cubic copper niobium sulfide CuNb4S8 in F-43m | DFT-PBEsol | net moment 0.00 μB/atom